Task: estimate the DFT-r2SCAN result for a (110) slab of barium europium rhenium oxide (Ba₂EuReO₆) (#225) (6.0 Å film) (remark: not the ground state; doubtful: it includes the strain energy of another functional's geometry).
Answer: E_surf 0.95 J/m^2